DFT results

When a surface Ta atom (bonded to H and 10 Ta; level with the adsorbate-free surface's top heavy atom; one of 3 alike) beside reacted SiH3(NiPr2) (split into C6H14NSi (on Ta) and 3 × H (on Ta)) on clean (110) surface of tantalum (coverage 0.81 per nm²) is calculated with PBEsol ΔSCF on r2SCAN+rVV10 geometries (remark: its lab check passed, but had no case like this; other products may be lower), the Ta 4f7/2 BE (vs. EF, one-point calibration to experiment) is 21.85 eV and the Ta 4f7/2 core-level shift with respect to the substrate line is 0.29 eV.
When a Ta atom (in Cl4Ta; bonded to 4 Cl, and to 2 O of the surface) of reacted TaCl5 (split into Cl4Ta (on Ga and O) and Cl (on Ga)) on beta-Ga2O3 (010) (clean surface) (coverage 0.73 per nm²) is calculated with PBEsol ΔSCF on r2SCAN+rVV10 geometries (remark: its lab check passed, but had no case like this; the surface is metastable, as it has a lower form; its calibration, in a metal, may not carry over; other products may be lower; less sure, as electrons probably drifted into a level that the hole pulls down; less sure for a transition metal in a compound), the BE(Ta 4f7/2) relative to E_vac of the surface prior to adsorption (single-line experimental calibration) is 31.84 eV.